First-principles data

With r2SCAN+rVV10, we obtain for CrNpSe4 [P2/m] a theoretical band gap of the monolayer of 0.47 eV, a theoretical lowest spin-allowed direct gap of the isolated layer of 0.61 eV and a theoretical monolayer band gap with spin-orbit coupling of 0.28 eV.